DFT results

r²SCAN run on yttrium hafnium niobium nitride Y2HfNbN4 (P2/m, no. 10) finished: unscreened plasma energy of the conduction electrons = 5.13 eV, minimum unscreened plasma energy over polarizations = 4.65 eV, first (lowest) plasmon energy = 2.57 eV, spectral width of the transmission window above the plasmon = 0.00 eV, Q_LSP (−ε′/ε″) at 633 nm = 1.2, solar absorptance α_s (opaque) = 36 %